First-principles data

Compound & Symmetry & Case & Method & Remark & Surface energy [J/m²] \\
\hline
Co1 Ru2(11$\bar{2}$0) surface & P$\bar{6}$m2 & 7.9 Å slab & HSEsol & doubtful: it includes the strain energy of another functional's geometry & 2.80 \\